According to RPBE//rev-vdW-DF2, CHCHCH on the Al/Cu-terminated η2-CuAl(001) surface, with a the longest and b the shortest cell axis (remark: the same calculation in rev-vdW-DF2 missed its lab check) has an E_form using CH4 gas and H2 gas as references of 4.06 eV.
According to RPBE//rev-vdW-DF2, SiH3SiHSiH3 adsorbed on Si-terminated MnP-type RhSi(011) (axes b < a < c) precovered with 4.4 CH2CHCH2 per nm² (1.58 nm² cell) (remark: the same calculation in rev-vdW-DF2 missed its lab check on clean surfaces; the layer rearranges into a higher form than its reference, and a lower one may exist; a pose with a barely broken bond is lower; an adsorbed state may be short-lived) has an E_form using SiH4 gas and H2 gas as references of 2.28 eV.
According to RPBE//rev-vdW-DF2, Al(CH3)Cp adsorbed on Al-terminated D023-ZrAl3(110) (remark: the same calculation in rev-vdW-DF2 missed its lab check; some starts fell apart, so it may be short-lived) has an energy of formation from Al(s), CH4(g) and H2(g) of 6.88 eV.
At the HISS level, oxygen vacancy near the Al2SiO5/GaN(0001) interface (3.7 Å into the amorphous Al2SiO5 from interface 2, the N face, (000-1), of GaN against Al2SiO5, at a site bonded to 1 Al + 1 Si, Fermi level at the VBM of GaN, against O2 molecules) (remark: one site in one model; not checked against measurements) shows a defect formation energy E_f for q = +1 of 2.04 eV.
According to r2SCAN+rVV10//rev-vdW-DF2, CHCCCHCHC(ads) on O-precovered Rh(211) with an O areal density of 5.6 × 10^14 cm⁻² (periodic surface cell of 1.07 square nanometres) (remark: the same calculation in rev-vdW-DF2 missed its lab check on clean surfaces; the layer rearranges into a higher form than its reference, and a lower one may exist; the search may have missed a lower arrangement of the layer; the slab's lower magnetic state isn't used) has an E_form using CH4 gas and H2 gas as references of 7.73 eV and an adsorption energy penalty vs. the clean surface (positive = weaker binding) of 1.27 eV.
At the RPBE//rev-vdW-DF2 level, SiH3(ads) on Cl-precovered Ir(111) with an Cl areal density of 7.8 × 10^14 cm⁻² (periodic surface cell of 1.03 square nanometres) (remark: the same calculation in rev-vdW-DF2 missed its lab check on clean surfaces; a bond is so stretched that an adsorbate may be little more than its pieces; the layer rearranges into a higher form than its reference, and a lower one may exist; an adsorbed state may be short-lived; the search may have missed a lower arrangement of the layer) shows an E_form using SiH4 gas and H2 gas as references of -0.43 eV.
According to RPBE//rev-vdW-DF2, SiH2Cl on CO-covered, Si-terminated CoSi2(111) (CO coverage 3.6 nm⁻²) (periodic surface cell of 1.12 square nanometres) (remark: the same calculation in rev-vdW-DF2 missed its lab check on clean surfaces) has a ΔE_form with SiH4, HCl and H2 gases as the energy reference of -0.61 eV and an adsorption energy penalty vs. the clean surface (positive = weaker binding) of 0.48 eV.
According to optB88-vdW//rev-vdW-DF2, SiH3SiH2* on Ni/Si-terminated NiSi(111) precovered with 7.8 Ni*/nm² (periodic surface cell of 1.16 square nanometres) (remark: the same calculation in rev-vdW-DF2 missed its lab check on clean surfaces; an adsorbate has partly split; an adsorbed state may be short-lived) has an E_form using SiH4 gas and H2 gas as references of -2.47 eV and an adsorption energy penalty vs. the clean surface (positive = weaker binding) of -1.46 eV.
At the RPBE//rev-vdW-DF2 level, H adatom on Si-terminated PtSi(011) (axes b < a < c) at an F precoverage of 5.1 nm⁻² (periodic surface cell of 1.58 square nanometres) (remark: the same calculation in rev-vdW-DF2 missed its lab check on clean surfaces) shows a formation energy relative to H2(g) of 0.22 eV and an adsorption energy penalty vs. the clean surface (positive = weaker binding) of 0.81 eV.
At the RPBE//rev-vdW-DF2 level, atomic H adsorbed on Ru(10-15) precovered with 1.2 dmpd per nm² (1.69 nm² cell, dmpd: 2,4-dimethylpentadienyl) (remark: the same calculation in rev-vdW-DF2 missed its lab check on clean surfaces) shows a formation energy relative to H2(g) of -0.55 eV.
According to r2SCAN, an O vacancy near the interface of SiO2 on the polar faces of 4H-SiC (model 3) (3.8 Å into the amorphous SiO2 from interface 1, the Si face, (0001), of 4H-SiC against SiO2, at a site bonded to 2 Si, Fermi level at the VBM of 4H-SiC, against O2 molecules) (remark: one site in one model; not checked against measurements) has a defect formation energy E_f for q = 0 of 5.74 eV.
According to r2SCAN, a-Ga-Sn-Zn-O (Ga:Sn:Zn = 1:2:4) containing an H_i defect (site average, E_F at the conduction-band edge, referenced to ½H2) (remark: a learned potential made the glass; not checked against measurements) has an E^f (q = +1) of -0.94 eV, an E^f (q = -1) of 0.21 eV and an E_form at charge -1 (only hydride sites included at charge -1) of 1.19 eV.
At the r2SCAN level, interstitial hydrogen close to the interface between Al2O3 and Al0.25Ga0.75N(0001) (at 4.6 Å from interface 2 into amorphous Al2O3 (Al0.25Ga0.75N (000-1), N face, against Al2O3), q = +1: bonded to 1 O, q = -1: bonded to 2 Al, E_F at the VBM of Al0.25Ga0.75N, relative to the isolated H2 molecule) (remark: one site in one model; not checked against measurements) shows a defect formation energy E_f for q = 0 of 2.33 eV and a defect formation energy E_f for q = -1 of 3.25 eV.
According to RPBE//rev-vdW-DF2, atomic Si adsorbed on Si-terminated Mo3Si(110) precovered with 4.4 Cl per nm² (1.35 nm² cell) (remark: the same calculation in rev-vdW-DF2 missed its lab check on clean surfaces) has an E_form using SiH4 gas and H2 gas as references of -0.18 eV and an adsorption energy penalty vs. the clean surface (positive = weaker binding) of 0.11 eV.
At the r2SCAN+rVV10//rev-vdW-DF2 level, surface-bound CH3CCH2N(CH3)CH3 on aluminum-terminated NiAl(100) (remark: the same calculation in rev-vdW-DF2 missed its lab check) shows a ΔE_form with CH4, NH3 and H2 gases as the energy reference of 3.28 eV.
At the HSE06 level, interstitial H atom in the vicinity of the a-La2O3/a-HfO2 interface (site 5.3 Å deep on the a-La2O3 side of interface 2, coordination 1 La + 1 O for q = +1, 3 La for q = -1, E_F at the a-La2O3 VBM, chemical potential from molecular H2) (remark: one site in one model; includes a wider rearrangement of the stack; the H stays a proton, with its electrons on the stack's own atoms; not checked against measurements) shows a defect formation energy E_f for q = 0 of 0.87 eV.
According to r2SCAN+rVV10//rev-vdW-DF2, OH adsorbed on Mo(110) precovered with 1.8 CH2CHCHCH2 per nm² (1.12 nm² cell) (remark: the same calculation in rev-vdW-DF2 missed its lab check on clean surfaces; the layer has a lower arrangement that the search missed) has an E_form using H2O gas and H2 gas as references of -1.49 eV and an adsorption energy penalty vs. the clean surface (positive = weaker binding) of 0.07 eV.
According to HISS, interstitial O atom in the vicinity of the a-La2O3/a-SiO2 interface (2.0 Å into the amorphous SiO2 from interface 1, bonded to 1 La + 1 O + 1 Si at charge 0, bonded to 2 Si at charge -2, Fermi level at the VBM of amorphous La2O3, against O2 molecules) (remark: one site in one model; includes a wider rearrangement of the stack; not checked against measurements) has a defect formation energy E_f for q = -2 of 4.03 eV.